First-principles data

With RPBE, we obtain for a free-standing 2D crystal of In6S5Te (remark: doubtful) an E_vac − E_CBM of 4.0 eV.
With DFT (PBE), we obtain for the (010) surface of Ge2STe [Cm] (4.0 Å film) an E_vac − E_CBM of 3.9 eV.
With r2SCAN+rVV10, we obtain for the (001) face of rutile stannic oxide [P4_2/mnm] (6.5 Å slab) an E_vac − E_CBM of 6.1 eV. In experiments on SnO2 (P42/mnm), the electron affinity is 4.3 eV.
With DFT (r2SCAN), we obtain for a free-standing 2D crystal of Sb2SnTe4 [R-3m] (2-layer) an E_vac − E_CBM of 4.2 eV.